Calculated properties

compound & symmetry & method & result \\
\hline
TaFe4Cu & F-43m & r²SCAN & electric field gradient Vzz at Ta 0.00 ×10²¹ V/m²; electric field gradient Vzz at Fe -6.91 ×10²¹ V/m²; η of the EFG at Fe 0.00; electric field gradient Vzz at Cu 0.00 ×10²¹ V/m² \\
BaHo2Te4 & Pnma & r2SCAN+rVV10 & electric field gradient Vzz at Ba 1.31 ×10²¹ V/m²; η of the EFG at Ba 0.40; magnitude of e²qQ/h at the Ba site 7.49 MHz; max. NQR freq. (Ba) 3.84 MHz \\
Li2Sn3Br8 & C2/m & r2SCAN+rVV10 & electric field gradient Vzz at Li 0.057 ×10²¹ V/m²; η of the EFG at Li 0.60; magnitude of e²qQ/h at the Li site 0.055 MHz; max. NQR freq. (Li) 0.029 MHz \\
KCuMnSe3 & P21/m & r²SCAN & electric field gradient Vzz at K -1.19 ×10²¹ V/m²; η of the EFG at K 0.78; magnitude of e²qQ/h at the K site 1.73 MHz; max. NQR freq. (K) 0.950 MHz; electric field gradient Vzz at Cu 2.03 ×10²¹ V/m²; η of the EFG at Cu 0.75 \\
Ca8Ir2Sn & C2 & r²SCAN & electric field gradient Vzz at Sn 9.80 ×10²¹ V/m²; η of the EFG at Sn 0.72 \\
Ba8PtP2 & C2/m & r²SCAN & electric field gradient Vzz at P -1.07 ×10²¹ V/m²; η of the EFG at P 0.09 \\
LaYGa2Al2 & P-3m1 & r²SCAN & electric field gradient Vzz at La 3.29 ×10²¹ V/m²; η of the EFG at La 0.00; magnitude of e²qQ/h at the La site 16.4 MHz; max. NQR freq. (La) 3.51 MHz; electric field gradient Vzz at Y 0.21 ×10²¹ V/m²; η of the EFG at Y 0.00 \\
Ce6WO12 & R-3 & r2SCAN+U & electric field gradient Vzz at W -11.4 ×10²¹ V/m²; η of the EFG at W 0.00 \\